Calculated properties

PET-OMat-S+D3(BJ) (machine-learned potential) run on Bi₂Sc₂S₃Te₃ (space group #8) finished: volume = 26.8 Å³/atom
PBE run on Si6CSnGe4 (space group Cm) finished: volume = 20.4 Å³/atom
PBE run on AuIn (space group P4/mmm) finished: volume = 21.2 Å³/atom
PBE run on K2NaCl3 (space group I4/mmm) finished: volume = 29.6 Å³/atom